Q: What does DFT-PBE give for Sn4SSe3 (P4/mmm)?
A: The cell volume per atom is 27.4 Å^3/atom.

Q: What does PET-OMat-S (machine-learned potential) give for orthorhombic intermetallic RhCo11 (Pmm2, No. 25) (under an applied pressure of 10 GPa)?
A: The cell volume per atom is 10.1 Å^3/atom.

Q: What does vdW-DF-cx give for hexagonal intermetallic MoFe6Co (P-6m2, No. 187)?
A: The cell volume per atom is 10.7 Å^3/atom.

Task: estimate the DFT-r2SCAN result for tetragonal intermetallic Ag2CuAl9 (P4/mmm, No. 123) (+1.6% equibiaxial strain in (001)).
Answer: cell volume per atom 16.1 Å^3/atom

Q: What does DFT-PBE give for cubic Cs2MoNaF6 (cesium molybdenum sodium fluoride) (Fm-3m, No. 225) (+1.2% equibiaxial strain in (111))?
A: The cell volume per atom is 18.5 Å^3/atom.

Task: estimate the Tersoff (force field) result for orthorhombic GeSi (Pmma, No. 51) (+3% equibiaxial strain in (010)).
Answer: cell volume per atom 22.2 Å^3/atom

Task: estimate the revPBE result for trigonal AsIn3NP (P3m1, No. 156).
Answer: cell volume per atom 24.8 Å^3/atom

Task: estimate the DFT (LDA) result for CuAlCr2Se6 (R3).
Answer: cell volume per atom 18.6 Å^3/atom

Q: What does MACE-MPA-0 (machine-learned potential) give for hexagonal Mg4Ga2O7 (magnesium gallium oxide) (P63/mmc, No. 194) (under an applied pressure of 4 GPa)?
A: The cell volume per atom is 11.4 Å^3/atom.

Q: What does DFT-PBE give for orthorhombic GaVO4 (gallium vanadium oxide) (Cmmm, No. 65) (under an applied pressure of 5 GPa)?
A: The cell volume per atom is 10.0 Å^3/atom.

Q: What does PET-OMAD-S (machine-learned potential) give for PdPtSi2 (Pmn21) (+1% biaxial strain in the (001) plane)?
A: The cell volume per atom is 14.8 Å^3/atom.

Task: estimate the DFT-PBEsol result for monoclinic Ge5Si3 (Cm, No. 8).
Answer: cell volume per atom 21.8 Å^3/atom